At the DFT (r2SCAN) level, a-Ga₂O₃ on MoS₂ monolayer (remark: a learned potential made the glass; this method failed its lab check) shows an insulator density of 4.987 g/cm³ and an insulator's optical permittivity of 3.396. According to DFT (r2SCAN), a-Zr₀.₈Sn₀.₂O₂ on 4H-SiC (remark: a learned potential made the glass) has an insulator density of 5.396 g/cm³ and an insulator's optical permittivity of 4.369. According to DFT (r2SCAN), a-Ta₀.₉Al₀.₁O₂.₄ on Ge (remark: a learned potential made the glass; this method failed its lab check) has an insulator density of 6.533 g/cm³ and an insulator's optical permittivity of 3.785. According to DFT (r2SCAN), a-Ta₀.₆Y₀.₄O₂.₁ on GaN (remark: a learned potential made the glass) has an insulator density of 6.643 g/cm³ and an insulator's optical permittivity of 3.876.